Simulation summary

* TiSn$_{3}$O$_{8}$ (R$\bar{3}$, rhombohedral): rigid-ion Morse (force field) (remark: doubtful: the cell and its end members may not have kept one structure) ΔE$_{mix}$ vs. Pa$\bar{3}$ SnO$_{2}$ and Pa$\bar{3}$ TiO$_{2}$ -9.826 meV atom⁻¹